| Formula | Symmetry | Theory | (ρλ)_max (worst transport axis) [×10⁻¹⁶ Ω m²] |
|---|---|---|---|
| Pd2Ag3Au4 | C2/m, no. 12 | r2SCAN | 12.6 |